Relaxed structures from a DFT study of Al(CH3O)(CH3)2 adsorbed on Al-terminated D023-ZrAl3(110)

They can include metastable forms and reference structures, such as a clean host or a free molecule. Learned potentials proposed many of the starting structures, and made any amorphous part.

A slab (Al67C3H9OZr18), relaxed in rev-vdW-DF2 with the first 48 atoms held:
98
Lattice="12.1265 0 0 -0.2084 12.1247 0 0 0 25" pbc="T T F"
Al 6.063 0 6
Al 0.993 1.01 6
Al 8.05 2.021 6
Al 2.979 3.031 6
Al 10.036 4.042 6
Al 4.966 5.052 6
Al -0.104 6.062 6
Al 6.952 7.073 6
Al 1.882 8.083 6
Al 8.938 9.094 6
Al 3.869 10.104 6
Al 10.925 11.114 6
Al 3.529 0.505 7.417
Zr 10.662 1.439 7.417
Zr 5.437 2.602 7.417
Al 0.444 3.537 7.417
Al 7.502 4.546 7.417
Zr 2.508 5.481 7.417
Zr 9.41 6.644 7.417
Al 4.416 7.579 7.417
Al 11.474 8.588 7.417
Zr 6.481 9.523 7.417
Zr 1.256 10.685 7.417
Al 8.389 11.62 7.417
Al 6.063 0 8.834
Al 0.993 1.01 8.834
Al 8.05 2.021 8.834
Al 2.979 3.031 8.834
Al 10.036 4.042 8.834
Al 4.966 5.052 8.834
Al -0.104 6.062 8.834
Al 6.952 7.073 8.834
Al 1.882 8.083 8.834
Al 8.938 9.094 8.834
Al 3.869 10.104 8.834
Al 10.925 11.114 8.834
Zr 3.451 0.581 10.25
Al 10.584 1.516 10.25
Al 5.515 2.525 10.25
Zr 0.522 3.46 10.25
Zr 7.423 4.623 10.25
Al 2.43 5.558 10.25
Al 9.488 6.567 10.25
Zr 4.495 7.502 10.25
Zr 11.396 8.665 10.25
Al 6.403 9.599 10.25
Al 1.334 10.608 10.25
Zr 8.467 11.543 10.25
Al 8.042 2.022 11.584
Al 10.041 4.045 11.564
Al 12.016 6.053 11.63
Al 1.878 8.077 11.574
Al 3.872 10.105 11.582
Al 5.852 12.118 11.586
Al 1.014 1.033 11.723
Al 2.959 3.02 11.725
Al 4.971 5.062 11.717
Al 6.94 7.061 11.712
Al 8.964 9.113 11.747
Al 10.934 11.12 11.674
Zr 10.646 1.452 13.046
Zr 5.433 2.581 13.048
Zr 1.28 10.68 13.038
Zr 2.496 5.495 13.054
Zr 9.403 6.61 13.07
Zr 6.481 9.511 13.053
Al 3.468 0.565 13.417
Al 0.474 3.521 13.414
Al 7.395 4.595 13.356
Al 4.465 7.522 13.373
Al 11.391 8.656 13.375
Al 8.481 11.509 13.411
Al 8.027 1.998 14.233
Al 9.978 3.99 14.184
Al 1.919 8.103 14.21
Al 3.89 10.104 14.233
Al 5.872 12.104 14.239
Al -0.025 6.131 14.39
Al 10.985 11.154 14.444
Al 1.009 1.041 14.543
Al 2.95 3.025 14.545
Al 4.961 5.061 14.532
Al 6.9 7.071 14.51
Al 8.886 9.037 14.803
Al 9.631 6.294 15.859
O 11.479 6.273 16.163
C 9.151 9.4 16.777
H 9.02 10.48 16.963
H 10.143 9.12 17.168
H 0.994 5.835 17.363
C 0.123 6.506 17.355
H 0.47 7.551 17.381
H 8.385 8.878 17.373
H 7.701 5.701 17.482
C 8.787 5.852 17.585
H 9.211 4.92 17.995
H 11.621 6.305 18.234
H 8.94 6.644 18.335

A slab (Al67C3H9OZr18), relaxed in rev-vdW-DF2 with the first 48 atoms held:
98
Lattice="12.1265 0 0 -0.2084 12.1247 0 0 0 25" pbc="T T F"
Al 6.063 0 6
Al 0.993 1.01 6
Al 8.05 2.021 6
Al 2.979 3.031 6
Al 10.036 4.042 6
Al 4.966 5.052 6
Al -0.104 6.062 6
Al 6.952 7.073 6
Al 1.882 8.083 6
Al 8.938 9.094 6
Al 3.869 10.104 6
Al 10.925 11.114 6
Al 3.529 0.505 7.417
Zr 10.662 1.439 7.417
Zr 5.437 2.602 7.417
Al 0.444 3.537 7.417
Al 7.502 4.546 7.417
Zr 2.508 5.481 7.417
Zr 9.41 6.644 7.417
Al 4.416 7.579 7.417
Al 11.474 8.588 7.417
Zr 6.481 9.523 7.417
Zr 1.256 10.685 7.417
Al 8.389 11.62 7.417
Al 6.063 0 8.834
Al 0.993 1.01 8.834
Al 8.05 2.021 8.834
Al 2.979 3.031 8.834
Al 10.036 4.042 8.834
Al 4.966 5.052 8.834
Al -0.104 6.062 8.834
Al 6.952 7.073 8.834
Al 1.882 8.083 8.834
Al 8.938 9.094 8.834
Al 3.869 10.104 8.834
Al 10.925 11.114 8.834
Zr 3.451 0.581 10.25
Al 10.584 1.516 10.25
Al 5.515 2.525 10.25
Zr 0.522 3.46 10.25
Zr 7.423 4.623 10.25
Al 2.43 5.558 10.25
Al 9.488 6.567 10.25
Zr 4.495 7.502 10.25
Zr 11.396 8.665 10.25
Al 6.403 9.599 10.25
Al 1.334 10.608 10.25
Zr 8.467 11.543 10.25
Al 8.049 2.022 11.588
Al 10.036 4.051 11.588
Al 12.017 6.053 11.565
Al 1.872 8.081 11.586
Al 3.87 10.105 11.587
Al 5.854 12.117 11.588
Al 1.014 1.033 11.725
Al 2.961 3.01 11.722
Al 4.963 5.048 11.692
Al 6.944 7.059 11.715
Al 8.96 9.12 11.745
Al 10.936 11.128 11.671
Zr 10.648 1.468 13.047
Zr 5.444 2.574 13.043
Zr 2.483 5.488 13.039
Zr 1.281 10.679 13.04
Zr 9.411 6.647 13.09
Zr 6.475 9.51 13.056
Al 3.474 0.558 13.405
Al 0.494 3.49 13.423
Al 7.403 4.621 13.351
Al 4.471 7.503 13.436
Al 11.377 8.7 13.399
Al 8.465 11.542 13.368
Al 8.039 2.021 14.24
Al 10.011 4.034 14.23
Al -0.075 6.1 14.196
Al 1.882 8.09 14.232
Al 3.885 10.095 14.238
Al 5.872 12.098 14.243
Al 10.972 11.175 14.439
Al 1.015 1.032 14.543
Al 2.962 3.009 14.538
Al 4.928 5.015 14.467
Al 6.893 7.08 14.624
Al 8.877 9.135 14.757
Al 9.307 6.482 15.901
O 7.503 6.609 16.35
C 9.103 9.539 16.735
H 8.889 10.612 16.881
H 10.111 9.342 17.134
H 11.393 6.37 17.42
H 8.376 8.987 17.354
H 6.002 5.724 17.486
C 10.314 6.202 17.572
C 6.777 6.502 17.582
H 6.297 7.465 17.818
H 10.2 5.169 17.94
H 7.469 6.229 18.39
H 9.983 6.883 18.373

A slab (Al67C3H9OZr18), relaxed in rev-vdW-DF2 with the first 48 atoms held:
98
Lattice="12.1265 0 0 -0.2084 12.1247 0 0 0 25" pbc="T T F"
Al 6.063 0 6
Al 0.993 1.01 6
Al 8.05 2.021 6
Al 2.979 3.031 6
Al 10.036 4.042 6
Al 4.966 5.052 6
Al -0.104 6.062 6
Al 6.952 7.073 6
Al 1.882 8.083 6
Al 8.938 9.094 6
Al 3.869 10.104 6
Al 10.925 11.114 6
Al 3.529 0.505 7.417
Zr 10.662 1.439 7.417
Zr 5.437 2.602 7.417
Al 0.444 3.537 7.417
Al 7.502 4.546 7.417
Zr 2.508 5.481 7.417
Zr 9.41 6.644 7.417
Al 4.416 7.579 7.417
Al 11.474 8.588 7.417
Zr 6.481 9.523 7.417
Zr 1.256 10.685 7.417
Al 8.389 11.62 7.417
Al 6.063 0 8.834
Al 0.993 1.01 8.834
Al 8.05 2.021 8.834
Al 2.979 3.031 8.834
Al 10.036 4.042 8.834
Al 4.966 5.052 8.834
Al -0.104 6.062 8.834
Al 6.952 7.073 8.834
Al 1.882 8.083 8.834
Al 8.938 9.094 8.834
Al 3.869 10.104 8.834
Al 10.925 11.114 8.834
Zr 3.451 0.581 10.25
Al 10.584 1.516 10.25
Al 5.515 2.525 10.25
Zr 0.522 3.46 10.25
Zr 7.423 4.623 10.25
Al 2.43 5.558 10.25
Al 9.488 6.567 10.25
Zr 4.495 7.502 10.25
Zr 11.396 8.665 10.25
Al 6.403 9.599 10.25
Al 1.334 10.608 10.25
Zr 8.467 11.543 10.25
Al 8.046 2.022 11.559
Al 10.037 4.049 11.584
Al 12.019 6.059 11.586
Al 1.886 8.081 11.584
Al 3.864 10.108 11.558
Al 5.855 12.119 11.647
Al 1.016 1.028 11.724
Al 2.974 3.009 11.728
Al 4.977 5.054 11.716
Al 6.945 7.056 11.703
Al 8.952 9.114 11.726
Al 10.921 11.114 11.701
Zr 10.661 1.464 13.037
Zr 2.49 5.477 13.044
Zr 6.448 9.515 13.028
Zr 5.461 2.582 13.058
Zr 9.403 6.658 13.075
Zr 1.264 10.674 13.051
Al 8.431 11.571 13.324
Al 3.519 0.529 13.445
Al 0.516 3.471 13.422
Al 7.44 4.61 13.395
Al 4.463 7.486 13.36
Al 11.372 8.681 13.506
Al 8.074 2.058 14.188
Al 10.045 4.062 14.234
Al 12.016 6.068 14.237
Al 1.868 8.069 14.23
Al 3.841 10.05 14.185
Al 1.018 1.021 14.542
Al 2.986 3.002 14.547
Al 4.969 5.047 14.529
Al 6.936 7.057 14.492
Al 10.92 11.161 14.491
Al 5.917 12.111 14.473
Al 8.874 9.13 14.673
Al 6.368 9.832 15.913
O 8.171 9.589 16.37
C 6.242 12.064 16.59
H 7.431 0.419 16.736
H 5.673 0.705 16.76
H 4.979 7.978 17.085
C 5.234 9.023 17.325
H 4.282 9.566 17.456
H 6.09 11.384 17.451
C 8.876 9.845 17.594
H 9.358 10.835 17.553
H 9.646 9.073 17.742
H 5.737 9.019 18.309
H 8.17 9.816 18.436

A slab (Al67C3H9OZr18), relaxed in rev-vdW-DF2 with the first 48 atoms held:
98
Lattice="12.1265 0 0 -0.2084 12.1247 0 0 0 25" pbc="T T F"
Al 6.063 0 6
Al 0.993 1.01 6
Al 8.05 2.021 6
Al 2.979 3.031 6
Al 10.036 4.042 6
Al 4.966 5.052 6
Al -0.104 6.062 6
Al 6.952 7.073 6
Al 1.882 8.083 6
Al 8.938 9.094 6
Al 3.869 10.104 6
Al 10.925 11.114 6
Al 3.529 0.505 7.417
Zr 10.662 1.439 7.417
Zr 5.437 2.602 7.417
Al 0.444 3.537 7.417
Al 7.502 4.546 7.417
Zr 2.508 5.481 7.417
Zr 9.41 6.644 7.417
Al 4.416 7.579 7.417
Al 11.474 8.588 7.417
Zr 6.481 9.523 7.417
Zr 1.256 10.685 7.417
Al 8.389 11.62 7.417
Al 6.063 0 8.834
Al 0.993 1.01 8.834
Al 8.05 2.021 8.834
Al 2.979 3.031 8.834
Al 10.036 4.042 8.834
Al 4.966 5.052 8.834
Al -0.104 6.062 8.834
Al 6.952 7.073 8.834
Al 1.882 8.083 8.834
Al 8.938 9.094 8.834
Al 3.869 10.104 8.834
Al 10.925 11.114 8.834
Zr 3.451 0.581 10.25
Al 10.584 1.516 10.25
Al 5.515 2.525 10.25
Zr 0.522 3.46 10.25
Zr 7.423 4.623 10.25
Al 2.43 5.558 10.25
Al 9.488 6.567 10.25
Zr 4.495 7.502 10.25
Zr 11.396 8.665 10.25
Al 6.403 9.599 10.25
Al 1.334 10.608 10.25
Zr 8.467 11.543 10.25
Al 8.049 2.022 11.588
Al 10.036 4.051 11.587
Al 12.018 6.053 11.565
Al 1.873 8.081 11.586
Al 3.87 10.105 11.587
Al 5.854 12.117 11.588
Al 1.014 1.033 11.725
Al 2.961 3.01 11.722
Al 4.963 5.048 11.692
Al 6.944 7.059 11.715
Al 8.96 9.12 11.745
Al 10.936 11.128 11.671
Zr 10.649 1.468 13.047
Zr 5.444 2.574 13.043
Zr 2.483 5.488 13.039
Zr 1.281 10.679 13.04
Zr 9.411 6.647 13.09
Zr 6.475 9.51 13.056
Al 3.474 0.558 13.405
Al 0.494 3.491 13.423
Al 7.403 4.621 13.351
Al 4.471 7.503 13.437
Al 11.377 8.7 13.399
Al 8.465 11.541 13.368
Al 8.039 2.021 14.24
Al 10.011 4.033 14.23
Al -0.075 6.101 14.196
Al 1.882 8.091 14.232
Al 3.885 10.095 14.238
Al 5.872 12.098 14.243
Al 10.972 11.175 14.439
Al 1.015 1.033 14.543
Al 2.962 3.009 14.538
Al 4.928 5.015 14.467
Al 6.893 7.08 14.624
Al 8.877 9.134 14.756
Al 9.307 6.482 15.901
O 7.504 6.608 16.35
C 9.107 9.538 16.733
H 8.901 10.612 16.879
H 10.113 9.333 17.133
H 11.395 6.372 17.417
H 8.377 8.991 17.353
H 6.003 5.727 17.489
C 10.316 6.204 17.571
C 6.779 6.505 17.583
H 6.299 7.468 17.817
H 10.204 5.17 17.94
H 7.471 6.233 18.391
H 9.986 6.885 18.372

A slab (Al67C3H9OZr18), relaxed in rev-vdW-DF2 with the first 48 atoms held:
98
Lattice="12.1265 0 0 -0.2084 12.1247 0 0 0 25" pbc="T T F"
Al 6.063 0 6
Al 0.993 1.01 6
Al 8.05 2.021 6
Al 2.979 3.031 6
Al 10.036 4.042 6
Al 4.966 5.052 6
Al -0.104 6.062 6
Al 6.952 7.073 6
Al 1.882 8.083 6
Al 8.938 9.094 6
Al 3.869 10.104 6
Al 10.925 11.114 6
Al 3.529 0.505 7.417
Zr 10.662 1.439 7.417
Zr 5.437 2.602 7.417
Al 0.444 3.537 7.417
Al 7.502 4.546 7.417
Zr 2.508 5.481 7.417
Zr 9.41 6.644 7.417
Al 4.416 7.579 7.417
Al 11.474 8.588 7.417
Zr 6.481 9.523 7.417
Zr 1.256 10.685 7.417
Al 8.389 11.62 7.417
Al 6.063 0 8.834
Al 0.993 1.01 8.834
Al 8.05 2.021 8.834
Al 2.979 3.031 8.834
Al 10.036 4.042 8.834
Al 4.966 5.052 8.834
Al -0.104 6.062 8.834
Al 6.952 7.073 8.834
Al 1.882 8.083 8.834
Al 8.938 9.094 8.834
Al 3.869 10.104 8.834
Al 10.925 11.114 8.834
Zr 3.451 0.581 10.25
Al 10.584 1.516 10.25
Al 5.515 2.525 10.25
Zr 0.522 3.46 10.25
Zr 7.423 4.623 10.25
Al 2.43 5.558 10.25
Al 9.488 6.567 10.25
Zr 4.495 7.502 10.25
Zr 11.396 8.665 10.25
Al 6.403 9.599 10.25
Al 1.334 10.608 10.25
Zr 8.467 11.543 10.25
Al 6.064 0 11.628
Al 8.051 2.018 11.611
Al 10.034 4.043 11.568
Al -0.101 6.064 11.582
Al 1.879 8.08 11.581
Al 3.865 10.102 11.559
Al 1.006 1.024 11.719
Al 2.972 3.013 11.716
Al 4.984 5.058 11.714
Al 6.939 7.061 11.717
Al 8.947 9.115 11.723
Al 10.903 11.105 11.723
Zr 10.664 1.462 13.05
Zr 9.423 6.652 13.043
Zr 6.458 9.524 13.043
Zr 1.247 10.673 13.043
Zr 5.46 2.576 13.063
Zr 2.517 5.474 13.056
Al 3.479 0.531 13.358
Al 0.525 3.473 13.405
Al 7.467 4.603 13.352
Al 4.487 7.498 13.412
Al 11.394 8.666 13.438
Al 8.379 11.63 13.406
Al 10.097 4.079 14.199
Al -0.091 6.075 14.231
Al 1.872 8.073 14.23
Al 3.836 10.054 14.186
Al 8.139 2.113 14.359
Al 5.781 12.063 14.419
Al 1.015 1.014 14.542
Al 2.985 3.016 14.533
Al 4.987 5.038 14.532
Al 6.954 7.059 14.54
Al 8.919 9.138 14.541
Al 10.882 11.129 14.545
Al 5.802 2.1 15.973
O 7.655 2.299 16.153
H 6.225 11.073 16.51
C 5.66 12.019 16.572
H 4.636 11.764 16.889
H 9.457 2.7 17.099
C 8.484 2.234 17.321
H 6.354 0.418 17.414
H 8.654 1.185 17.616
H 3.85 2.452 17.643
C 4.908 2.765 17.606
H 4.914 3.867 17.647
H 7.998 2.778 18.143
H 5.385 2.394 18.53
